Simulation summary

r²SCAN run on Sn_Ti substitutional defect at the (131) twin boundary in C54-type TiSi2, substituting on the most open Ti site, one solute atom per 0.73 nm², with a the shortest axis and c the longest (remark: not checked against measurements) finished: segregation energy E_seg (zero: solute substituting in bulk TiSi2, negative: bound) = -0.20 eV